formula & space group & method & result \\
\hline
Au3GaSn2 & I4/mmm & DFT (r2SCAN) & partial DOS of Au 5d states at E$_F$ per eV and Au atom 0.082; partial DOS of Ga 4s states at E$_F$ per eV and Ga atom 0.11; partial DOS of Ga 4p states at E$_F$ per eV and Ga atom 0.40; partial DOS of Sn 5s states at E$_F$ per eV and Sn atom 0.079; partial DOS of Sn 5p states at E$_F$ per eV and Sn atom 0.53 \\
Cs2CuMnSe4 & Fddd & r²SCAN+rVV10 & partial DOS of Cu 3d states at E$_F$ per eV and Cu atom 0.058; partial DOS of Mn 3d states at E$_F$ per eV and Mn atom 0.14; partial DOS of Se 4p states at E$_F$ per eV and Se atom 0.091 \\